Crystal  Case  Method  Remark  E_m into a neighbouring V_W [eV]  Q − Q_self for the vacancy hop, with W as the self-diffusing atom (barrier difference less binding) [eV]
Na_W in a-W2C  mean of the per-site values  PBEsol on r²SCAN geometries  not checked against measurements; a learned potential made the glass; some hops end in hardly any well; only 2 sites gave a value; sites were chosen for an easy hop of the host's atom  0.17  -0.51